Calculated properties

Task: estimate the DD-r2SCAN result for a Ge_Ga-Mn_Ga pair in gallium nitride (net spin 4 μB at charge +1 and 5 μB at charge 0) (remark: such values missed their lab check).
Answer: emission FWHM at 0 K for electron capture in charge state +1 0.51 eV and spectral width of the emission at T = 0 K (h⁺ capture, initial q = 0) 0.43 eV

Q: What does r2SCAN meta-GGA give for an Y_Zr-Vac_O pair in ordered Hf0.5Zr0.5O2 (Pc, no. 7) (on the O site with 1 Hf + 2 Zr neighbours at a mean 2.11 Å, net spin 0 μB at charge +1 and 1 μB at charge 0) (remark: the host also self-traps holes; such values missed their lab check)?
A: The spectral width of the emission at T = 0 K (h⁺ capture, initial q = 0) is 0.50 eV.

Task: estimate the DD-r2SCAN result for Fe_Ti in anatase (titanium dioxide) (net spin 3 μB at charge +1 and 4 μB at charge 0) (remark: the same atoms are lower as another defect; such values missed their lab check).
Answer: emission FWHM at 0 K for electron capture in charge state +1 0.67 eV

Q: What does HSE06 hybrid DFT give for Mg on Si's site next to a vacancy of O in α-quartz SiO2 (P3221) (net spin 1 μB at charge -1 and 0 μB at charge -2, in a metastable form at charge -2) (remark: such values missed their lab check)?
A: The spectral width of the emission at T = 0 K (h⁺ capture, initial q = -2) is 0.68 eV.

Q: What does r2SCAN meta-GGA give for a Be_Ga-Vac_Ga pair in gallium arsenide (net spin 2 μB at charge -2 and 1 μB at charge -3) (remark: the pair isn't bound at some charges; such values missed their lab check)?
A: The emission FWHM at 0 K for electron capture in charge state -2 is 0.10 eV and the spectral width of the emission at T = 0 K (h⁺ capture, initial q = -3) is 0.08 eV.

Q: What does HISS give for Ge on Si's site next to Pt on Si's site in diamond cubic Si (Fd-3m) (net spin 1 μB at charge +1 and 0 μB at charge 0) (remark: the spin is unsure; the pair isn't bound at some charges; such values missed their lab check)?
A: The spectral width of the emission at T = 0 K (h⁺ capture, initial q = 0) is 0.12 eV.

Task: estimate the HISS result for Ti on Hf's site next to interstitial H in monoclinic HfO2 (P21/c) (net spin 0 μB at charge -1 and 1 μB at charge -2, in a metastable form at charge -2) (remark: one charge is never the lowest (negative U); the pair isn't bound at some charges; one vibration describes it poorly; the host also self-traps holes; such values missed their lab check).
Answer: spectral width of the emission at T = 0 K (h⁺ capture, initial q = -2) 0.39 eV

Q: What does DD-r2SCAN give for Si_Al in corundum (alumina) (net spin 1 μB at charge 0 and 0 μB at charge -1, in a metastable form at charge 0) (remark: it has rearranged away from the named sites; one charge is never the lowest (negative U); such values missed their lab check)?
A: The spectral width of the emission at T = 0 K (h⁺ capture, initial q = -1) is 0.89 eV.